Simulation summary

Crystal & Symmetry & Functional & Bulk modulus B$_{0}$ [GPa] \\
\hline
monoclinic Mg$_{7}$Nb$_{18}$O$_{36}$ & Pm, #6 & DFT (PBEsol) & 133 \\
trigonal W$_{6}$PoSe$_{6}$S$_{5}$ & P31m, #157 & r²SCAN+D4 & 49 \\